DFT results

compound	symmetry	theory	formation energy per atom [eV per atom]
KSbO2	C2/c, no. 15	r²SCAN	-1.65
ZrSe2S	P21/m, no. 11	HSE06+D3	-1.34